{"formula": "Bi₄Zn₂Sr₃", "sg": "#12", "xc": "r²SCAN+rVV10", "absorptive part of the interband relative permittivity at 3 eV": 16, "absorptive part of the interband relative permittivity at 5 eV": 6.9}
{"formula": "Sn₂Pd₂La", "sg": "#129", "xc": "r2SCAN", "absorptive part of the interband relative permittivity at 0.5 eV": 61, "absorptive part of the interband relative permittivity at 0.75 eV": 34, "absorptive part of the interband relative permittivity at 1 eV": 21, "absorptive part of the interband relative permittivity at 1.25 eV": 19, "absorptive part of the interband relative permittivity at 1.5 eV": 16, "absorptive part of the interband relative permittivity at 2 eV": 13}
{"formula": "SnAuAg₄", "sg": "#38", "xc": "r2SCAN", "absorptive part of the interband relative permittivity at 0.5 eV": 91, "absorptive part of the interband relative permittivity at 0.75 eV": 95, "absorptive part of the interband relative permittivity at 1 eV": 46, "absorptive part of the interband relative permittivity at 1.25 eV": 34, "absorptive part of the interband relative permittivity at 1.5 eV": 21, "absorptive part of the interband relative permittivity at 2 eV": 11}
{"formula": "Ni₆NbTi", "sg": "#187", "xc": "r2SCAN", "absorptive part of the interband relative permittivity at 3 eV": 25, "absorptive part of the interband relative permittivity at 5 eV": 8.3}
{"formula": "GaAu₄Ge", "sg": "#10", "xc": "r2SCAN", "absorptive part of the interband relative permittivity at 3 eV": 10, "absorptive part of the interband relative permittivity at 5 eV": 5.5}
{"formula": "YCuGe3", "sg": "P2/m", "xc": "r2SCAN", "absorptive part of the interband relative permittivity at 3 eV": 18, "absorptive part of the interband relative permittivity at 5 eV": 8.5}
{"formula": "RhSr₂Si", "sg": "#38", "xc": "r2SCAN", "absorptive part of the interband relative permittivity at 0.5 eV": 19, "absorptive part of the interband relative permittivity at 0.75 eV": 11, "absorptive part of the interband relative permittivity at 1 eV": 15, "absorptive part of the interband relative permittivity at 1.25 eV": 21, "absorptive part of the interband relative permittivity at 1.5 eV": 19, "absorptive part of the interband relative permittivity at 2 eV": 12}
{"formula": "PdZn4", "sg": "Cmmm", "xc": "r2SCAN", "absorptive part of the interband relative permittivity at 0.5 eV": 52, "absorptive part of the interband relative permittivity at 0.75 eV": 35, "absorptive part of the interband relative permittivity at 1 eV": 22, "absorptive part of the interband relative permittivity at 1.25 eV": 24, "absorptive part of the interband relative permittivity at 1.5 eV": 25, "absorptive part of the interband relative permittivity at 2 eV": 22}
{"formula": "Pd₂SrSi₂", "sg": "#139", "xc": "r2SCAN", "absorptive part of the interband relative permittivity at 3 eV": 6.4, "absorptive part of the interband relative permittivity at 5 eV": 5.8}
{"formula": "Pt₅GeSb", "sg": "#123", "xc": "r2SCAN", "absorptive part of the interband relative permittivity at 0.5 eV": 40, "absorptive part of the interband relative permittivity at 0.75 eV": 26, "absorptive part of the interband relative permittivity at 1 eV": 22, "absorptive part of the interband relative permittivity at 1.25 eV": 29, "absorptive part of the interband relative permittivity at 1.5 eV": 35, "absorptive part of the interband relative permittivity at 2 eV": 35}
{"formula": "RhNi₆Mo₂", "sg": "#12", "xc": "r2SCAN", "absorptive part of the interband relative permittivity at 0.5 eV": 79, "absorptive part of the interband relative permittivity at 0.75 eV": 68, "absorptive part of the interband relative permittivity at 1 eV": 52, "absorptive part of the interband relative permittivity at 1.25 eV": 53, "absorptive part of the interband relative permittivity at 1.5 eV": 58, "absorptive part of the interband relative permittivity at 2 eV": 53}
{"formula": "ZrHf₂B₆", "sg": "#191", "xc": "r2SCAN", "absorptive part of the interband relative permittivity at 3 eV": 14, "absorptive part of the interband relative permittivity at 5 eV": 8.1}
{"formula": "Ir₂Zr₄N", "sg": "#227", "xc": "r2SCAN", "absorptive part of the interband relative permittivity at 3 eV": 16, "absorptive part of the interband relative permittivity at 5 eV": 11}
{"formula": "FeV₃", "sg": "#223", "xc": "r2SCAN", "absorptive part of the interband relative permittivity at 3 eV": 18, "absorptive part of the interband relative permittivity at 5 eV": 11}
{"formula": "Ga₅Ru₆Sb", "sg": "#71", "xc": "r2SCAN", "absorptive part of the interband relative permittivity at 0.5 eV": 29, "absorptive part of the interband relative permittivity at 0.75 eV": 8.7, "absorptive part of the interband relative permittivity at 1 eV": 4.6, "absorptive part of the interband relative permittivity at 1.25 eV": 2.9, "absorptive part of the interband relative permittivity at 1.5 eV": 3.1, "absorptive part of the interband relative permittivity at 2 eV": 8.5}
{"formula": "Hg₂Th", "sg": "#194", "xc": "r2SCAN", "absorptive part of the interband relative permittivity at 3 eV": 13, "absorptive part of the interband relative permittivity at 5 eV": 6.9}
{"formula": "CaInAl", "sg": "Pnma", "xc": "r2SCAN", "absorptive part of the interband relative permittivity at 0.5 eV": 31, "absorptive part of the interband relative permittivity at 0.75 eV": 34, "absorptive part of the interband relative permittivity at 1 eV": 24, "absorptive part of the interband relative permittivity at 1.25 eV": 27, "absorptive part of the interband relative permittivity at 1.5 eV": 25, "absorptive part of the interband relative permittivity at 2 eV": 29}
{"formula": "Al₃Zr₁₂Mg", "sg": "#123", "xc": "r2SCAN", "absorptive part of the interband relative permittivity at 0.5 eV": 77, "absorptive part of the interband relative permittivity at 0.75 eV": 65, "absorptive part of the interband relative permittivity at 1 eV": 51, "absorptive part of the interband relative permittivity at 1.25 eV": 40, "absorptive part of the interband relative permittivity at 1.5 eV": 31, "absorptive part of the interband relative permittivity at 2 eV": 22}
{"formula": "Al₄Ir₃Mn", "sg": "#47", "xc": "r2SCAN", "absorptive part of the interband relative permittivity at 0.5 eV": 37, "absorptive part of the interband relative permittivity at 0.75 eV": 32, "absorptive part of the interband relative permittivity at 1 eV": 29, "absorptive part of the interband relative permittivity at 1.25 eV": 27, "absorptive part of the interband relative permittivity at 1.5 eV": 19, "absorptive part of the interband relative permittivity at 2 eV": 13}
{"formula": "Ti₄Zr₃", "sg": "#176", "xc": "r2SCAN", "absorptive part of the interband relative permittivity at 0.5 eV": 68, "absorptive part of the interband relative permittivity at 0.75 eV": 65, "absorptive part of the interband relative permittivity at 1 eV": 52, "absorptive part of the interband relative permittivity at 1.25 eV": 43, "absorptive part of the interband relative permittivity at 1.5 eV": 34, "absorptive part of the interband relative permittivity at 2 eV": 28}
{"formula": "AuY₂C", "sg": "#194", "xc": "r2SCAN", "absorptive part of the interband relative permittivity at 0.5 eV": 39, "absorptive part of the interband relative permittivity at 0.75 eV": 29, "absorptive part of the interband relative permittivity at 1 eV": 7.8, "absorptive part of the interband relative permittivity at 1.25 eV": 3.3, "absorptive part of the interband relative permittivity at 1.5 eV": 6.9, "absorptive part of the interband relative permittivity at 2 eV": 16}
{"formula": "ZnMg₆Ba₂", "sg": "#12", "xc": "r2SCAN", "absorptive part of the interband relative permittivity at 0.5 eV": 99, "absorptive part of the interband relative permittivity at 0.75 eV": 66, "absorptive part of the interband relative permittivity at 1 eV": 39, "absorptive part of the interband relative permittivity at 1.25 eV": 28, "absorptive part of the interband relative permittivity at 1.5 eV": 20, "absorptive part of the interband relative permittivity at 2 eV": 13}
{"formula": "Tl₄OTe", "sg": "#11", "xc": "r²SCAN+rVV10", "absorptive part of the interband relative permittivity at 3 eV": 15, "absorptive part of the interband relative permittivity at 5 eV": 6.3}
{"formula": "Al₇Zn₂Rh₂", "sg": "#12", "xc": "r2SCAN", "absorptive part of the interband relative permittivity at 3 eV": 19, "absorptive part of the interband relative permittivity at 5 eV": 9.4}
{"formula": "Rh₄Ni₅V₄", "sg": "#87", "xc": "r2SCAN", "absorptive part of the interband relative permittivity at 0.5 eV": 92, "absorptive part of the interband relative permittivity at 0.75 eV": 72, "absorptive part of the interband relative permittivity at 1 eV": 57, "absorptive part of the interband relative permittivity at 1.25 eV": 50, "absorptive part of the interband relative permittivity at 1.5 eV": 49, "absorptive part of the interband relative permittivity at 2 eV": 47}
{"formula": "Ba2MgAg4Sn3", "sg": "P-4m2", "xc": "r2SCAN", "absorptive part of the interband relative permittivity at 0.5 eV": 57, "absorptive part of the interband relative permittivity at 0.75 eV": 35, "absorptive part of the interband relative permittivity at 1 eV": 25, "absorptive part of the interband relative permittivity at 1.25 eV": 20, "absorptive part of the interband relative permittivity at 1.5 eV": 18, "absorptive part of the interband relative permittivity at 2 eV": 12}
{"formula": "La₄As₃F", "sg": "#65", "xc": "r²SCAN+rVV10", "absorptive part of the interband relative permittivity at 3 eV": 6.6, "absorptive part of the interband relative permittivity at 5 eV": 6.3}
{"formula": "TiMn2B4", "sg": "Immm", "xc": "r2SCAN", "absorptive part of the interband relative permittivity at 3 eV": 14, "absorptive part of the interband relative permittivity at 5 eV": 9.1}
{"formula": "In₄AuZr₅", "sg": "#123", "xc": "r2SCAN", "absorptive part of the interband relative permittivity at 3 eV": 15, "absorptive part of the interband relative permittivity at 5 eV": 12}
{"formula": "AuPd₇Se₂", "sg": "#139", "xc": "r2SCAN", "absorptive part of the interband relative permittivity at 3 eV": 10, "absorptive part of the interband relative permittivity at 5 eV": 4.2}
{"formula": "In₄Y₃La₄", "sg": "#71", "xc": "r2SCAN", "absorptive part of the interband relative permittivity at 0.5 eV": 58, "absorptive part of the interband relative permittivity at 0.75 eV": 38, "absorptive part of the interband relative permittivity at 1 eV": 31, "absorptive part of the interband relative permittivity at 1.25 eV": 30, "absorptive part of the interband relative permittivity at 1.5 eV": 26, "absorptive part of the interband relative permittivity at 2 eV": 20}
{"formula": "Zn₂Cu₃", "sg": "#166", "xc": "r2SCAN", "absorptive part of the interband relative permittivity at 3 eV": 9.6, "absorptive part of the interband relative permittivity at 5 eV": 5.5}